First-principles data

Compound & Space group & Theory & Result \\
\hline
tetragonal Sr₂PdAl₄Si₃ & P4̄m2, #115 & r²SCAN & field gradient Vzz (Sr) 2.27 ×10²¹ V/m²; field gradient's asymmetry (Sr) 0.89; quadrupole coupling size (Sr) 16.8 MHz; highest NQR line (Sr) 2.61 MHz; field gradient Vzz (Pd) -7.74 ×10²¹ V/m²; field gradient's asymmetry (Pd) 0.00 \\
trigonal PbMg₂Cl₆ & P3̄1m, #162 & r2SCAN+rVV10 & field gradient Vzz (Pb) -2.44 ×10²¹ V/m²; field gradient's asymmetry (Pb) 0.00; field gradient Vzz (Mg) 0.059 ×10²¹ V/m²; field gradient's asymmetry (Mg) 0.00; quadrupole coupling size (Mg) 0.284 MHz; highest NQR line (Mg) 0.085 MHz \\
CoInCr4Se8 & F-43m & r²SCAN & field gradient Vzz (Co) 0.00 ×10²¹ V/m²; field gradient Vzz (In) 0.00 ×10²¹ V/m²; field gradient Vzz (Cr) -0.81 ×10²¹ V/m²; field gradient's asymmetry (Cr) 0.00; quadrupole coupling size (Cr) 2.95 MHz; highest NQR line (Cr) 1.47 MHz \\
monoclinic Ti₆C₃P & P2₁/m, #11 & r²SCAN & field gradient Vzz (P) -1.74 ×10²¹ V/m²; field gradient's asymmetry (P) 0.97 \\
trigonal K₂NaRhH₆ & P3̄m1, #164 & r²SCAN & field gradient Vzz (K) 3.13 ×10²¹ V/m²; field gradient's asymmetry (K) 0.00; quadrupole coupling size (K) 4.57 MHz; highest NQR line (K) 2.28 MHz; field gradient Vzz (Na) -3.46 ×10²¹ V/m²; field gradient's asymmetry (Na) 0.00 \\
tetragonal Cu₄ScSe₄ & I4̄2m, #121 & r²SCAN & field gradient Vzz (Sc) -0.11 ×10²¹ V/m²; field gradient's asymmetry (Sc) 0.00; quadrupole coupling size (Sc) 0.611 MHz; highest NQR line (Sc) 0.131 MHz; field gradient Vzz (Se) -4.88 ×10²¹ V/m²; field gradient's asymmetry (Se) 0.03 \\
tetragonal La₂Mg₁₇Ru₄ & I4̄2m, #121 & r²SCAN & field gradient Vzz (La) 35.7 ×10²¹ V/m²; field gradient's asymmetry (La) 0.42; quadrupole coupling size (La) 178 MHz; highest NQR line (La) 37.5 MHz; field gradient Vzz (Ru) 13.0 ×10²¹ V/m²; field gradient's asymmetry (Ru) 0.04 \\
monoclinic Y₆C₃S & P2₁/m, #11 & r²SCAN & field gradient Vzz (S) 1.84 ×10²¹ V/m²; field gradient's asymmetry (S) 0.20; quadrupole coupling size (S) 3.09 MHz; highest NQR line (S) 1.56 MHz \\
monoclinic Ir₂Ga & C2/m, #12 & r²SCAN & field gradient Vzz (Ga) -6.48 ×10²¹ V/m²; field gradient's asymmetry (Ga) 0.60; quadrupole coupling size (Ga) 26.8 MHz; highest NQR line (Ga) 14.2 MHz \\
hexagonal Hf₂Zr₇ & P6̄2m, #189 & r²SCAN & field gradient Vzz (Hf) -3.09 ×10²¹ V/m²; field gradient's asymmetry (Hf) 0.00; quadrupole coupling size (Hf) 252 MHz; highest NQR line (Hf) 54.0 MHz \\
hexagonal KCa(CO₃)F (potassium calcium carbonate fluoride) & P6̄m2, #187 & r²SCAN & field gradient Vzz (K) -2.81 ×10²¹ V/m²; field gradient's asymmetry (K) 0.00; quadrupole coupling size (K) 4.10 MHz; highest NQR line (K) 2.05 MHz; field gradient Vzz (Ca) -2.26 ×10²¹ V/m²; field gradient's asymmetry (Ca) 0.00 \\
trigonal La₂Pd₆Zn & P3̄m1, #164 & r²SCAN & field gradient Vzz (La) -3.30 ×10²¹ V/m²; field gradient's asymmetry (La) 0.00; quadrupole coupling size (La) 16.4 MHz; highest NQR line (La) 3.52 MHz; field gradient Vzz (Pd) -12.5 ×10²¹ V/m²; field gradient's asymmetry (Pd) 0.75 \\
GdPuO4 & I41/amd & r2SCAN+U & field gradient Vzz (Gd) 3.96 ×10²¹ V/m²; field gradient's asymmetry (Gd) 0.00; quadrupole coupling size (Gd) 122 MHz; highest NQR line (Gd) 60.8 MHz; field gradient Vzz (O) 3.17 ×10²¹ V/m²; field gradient's asymmetry (O) 0.96 \\
tetragonal Y₂Ni₃AlGe₄ & P4̄m2, #115 & r²SCAN & field gradient Vzz (Y) 4.08 ×10²¹ V/m²; field gradient's asymmetry (Y) 0.08; field gradient Vzz (Al) -0.82 ×10²¹ V/m²; field gradient's asymmetry (Al) 0.00; quadrupole coupling size (Al) 2.91 MHz; highest NQR line (Al) 0.873 MHz \\
cubic TbFe₄P₁₂ & Im3̄, #204 & r²SCAN & field gradient Vzz (Tb) 0.00 ×10²¹ V/m²; field gradient Vzz (Fe) 3.67 ×10²¹ V/m²; field gradient's asymmetry (Fe) 0.00; field gradient Vzz (P) -5.46 ×10²¹ V/m²; field gradient's asymmetry (P) 0.67 \\
cubic CuMnCr₄S₈ & F4̄3m, #216 & r²SCAN & field gradient Vzz (Cu) 0.00 ×10²¹ V/m²; field gradient Vzz (Mn) 0.00 ×10²¹ V/m²; field gradient Vzz (Cr) -0.79 ×10²¹ V/m²; field gradient's asymmetry (Cr) 0.00; quadrupole coupling size (Cr) 2.85 MHz; highest NQR line (Cr) 1.43 MHz \\